Within MACE-MPA-0 (machine-learned potential), YNbO$_4$ (yttrium niobate) in P2$_1$, No. 4 is found to have a polycrystalline shear modulus in the Voigt-Reuss-Hill approximation of 63.29 GPa, a Young's modulus (Voigt–Reuss–Hill average) of 163.2 GPa, a ν$_{VRH}$ of 0.290, an aggregate compressional wave velocity V$_P$ of 6.275 km s⁻¹, a polycrystalline shear wave velocity of 3.414 km s⁻¹ and a θ$_D$ from elastic constants of 488.2 K.
SnRbCsI$_6$ in F$\bar{4}$3m, No. 216 was studied in DFT-LDA (remark: doubtful), where its polycrystalline shear modulus in the Voigt-Reuss-Hill approximation equals 6.85 GPa, its Young's modulus (Voigt–Reuss–Hill average) equals 18.77 GPa and its ν$_{VRH}$ equals 0.371.
Within Stillinger-Weber (force field), HgCd$_2$Zn$_3$S$_6$ in Pm, No. 6 is found to have a polycrystalline shear modulus in the Voigt-Reuss-Hill approximation of 29.53 GPa, a Young's modulus (Voigt–Reuss–Hill average) of 78.35 GPa, a maximum zone-centre phonon frequency ω$_{max}$ of the modelled cell of 447.7 cm⁻¹, a Cd$_5$HgS$_6$–Zn$_5$HgS$_6$ mixing energy (Pm endmembers as reference) of 11.39 meV/atom, a ν$_{VRH}$ of 0.326 and an aggregate compressional wave velocity V$_P$ of 4.754 km s⁻¹.
Within MACE-MPA-0 (machine-learned potential), SnGeSi$_2$O$_8$ in C2, No. 5 is found to have a polycrystalline shear modulus in the Voigt-Reuss-Hill approximation of 24.59 GPa, a Young's modulus (Voigt–Reuss–Hill average) of 50.40 GPa, a maximum zone-centre phonon frequency ω$_{max}$ of the modelled cell of 1042 cm⁻¹ and a GeSiO$_4$–SnSiO$_4$ mixing energy (C2221 endmembers as reference) of -0.806 meV/atom.
CuCoSi$_2$ in Pmn2$_1$, No. 31 was studied in SevenNet-0 (machine-learned potential) (remark: doubtful: it relaxed to a cell whose proportions differ from the given one's by over 8%), where its polycrystalline shear modulus in the Voigt-Reuss-Hill approximation equals 42.15 GPa and its Young's modulus (Voigt–Reuss–Hill average) equals 115.1 GPa.
Within EAM (force field), Zr2WMoAl12 in Pmmm (remark: doubtful: it relaxed to a cell whose proportions differ from the given one's by over 8%) is found to have a polycrystalline shear modulus in the Voigt-Reuss-Hill approximation of 12.95 GPa, a Young's modulus (Voigt–Reuss–Hill average) of 36.90 GPa, a maximum zone-centre phonon frequency ω$_{max}$ of the modelled cell of 270.3 cm⁻¹, a ν$_{VRH}$ of 0.424, an aggregate compressional wave velocity V$_P$ of 4.603 km s⁻¹ and a polycrystalline shear wave velocity of 1.668 km s⁻¹.
Zn$_3$Cd$_2$S$_4$Se in R3m, No. 160 was studied in Stillinger-Weber (force field), where its polycrystalline shear modulus in the Voigt-Reuss-Hill approximation equals 38.22 GPa, its Young's modulus (Voigt–Reuss–Hill average) equals 98.24 GPa, its elastic modulus C$_{11}$ equals 128.7 GPa, its elastic modulus C$_{12}$ equals 50.46 GPa, its elastic modulus C$_{13}$ equals 47.69 GPa and its elastic modulus C$_{33}$ equals 137.4 GPa.
Within rev-vdW-DF2, cubic perovskite CsCdBr3 in Pm-3m is found to have a polycrystalline shear modulus in the Voigt-Reuss-Hill approximation of 14.18 GPa, a Young's modulus (Voigt–Reuss–Hill average) of 36.46 GPa, an elastic modulus C$_{11}$ of 52.95 GPa, an elastic modulus C$_{12}$ of 16.04 GPa, an elastic modulus C$_{44}$ of 11.88 GPa and a ν$_{VRH}$ of 0.286. As measured, CsCdBr3 (P63/mmc) has a shear modulus of 4.5 GPa (G44 = G55, approximate).
Within MACE-MPA-0 (machine-learned potential), Ga4AlPAs4 in I-4m2 is found to have a polycrystalline shear modulus in the Voigt-Reuss-Hill approximation of 36.91 GPa, a Young's modulus (Voigt–Reuss–Hill average) of 94.65 GPa, an elastic modulus C$_{11}$ of 130.6 GPa, an elastic modulus C$_{12}$ of 32.42 GPa, an elastic modulus C$_{13}$ of 56.26 GPa and an elastic modulus C$_{33}$ of 100.5 GPa.
TiHfSi$_2$Ge$_2$ in P2, No. 3 was studied in PET-OMat-S (machine-learned potential), where its polycrystalline shear modulus in the Voigt-Reuss-Hill approximation equals 83.66 GPa, its Young's modulus (Voigt–Reuss–Hill average) equals 204.0 GPa, its maximum zone-centre phonon frequency ω$_{max}$ of the modelled cell equals 359.3 cm⁻¹, its ν$_{VRH}$ equals 0.219, its aggregate compressional wave velocity V$_P$ equals 5.639 km s⁻¹ and its polycrystalline shear wave velocity equals 3.382 km s⁻¹.
Within DFT-LDA, WOSe in P$\bar{6}$m2, No. 187 (remark: doubtful) is found to have a polycrystalline shear modulus in the Voigt-Reuss-Hill approximation of 30.67 GPa, a Young's modulus (Voigt–Reuss–Hill average) of 82.58 GPa, an elastic modulus C$_{11}$ of 275.7 GPa, an elastic modulus C$_{12}$ of 184.8 GPa, an elastic modulus C$_{13}$ of 27.00 GPa and an elastic modulus C$_{33}$ of 63.09 GPa.
PdAgCo$_5$ in P2$_1$/m, No. 11 was studied in EAM (force field), where its polycrystalline shear modulus in the Voigt-Reuss-Hill approximation equals 55.88 GPa, its Young's modulus (Voigt–Reuss–Hill average) equals 150.9 GPa, its maximum zone-centre phonon frequency ω$_{max}$ of the modelled cell equals 290.9 cm⁻¹, its Co$_5$Pd$_2$–Co$_5$Ag$_2$ mixing energy (R$\bar{3}$m endmembers as reference) equals 12.26 meV/atom, its ν$_{VRH}$ equals 0.351 and its aggregate compressional wave velocity V$_P$ equals 5.059 km s⁻¹.